Calculated properties

We ran r2SCAN on SrVO3Cl [Pnma] and found that its hole eff. mass (b direction) is 1.1 m_0, its hole effective mass along c is 16 m_0 and its hole effective mass along a is 38 m_0.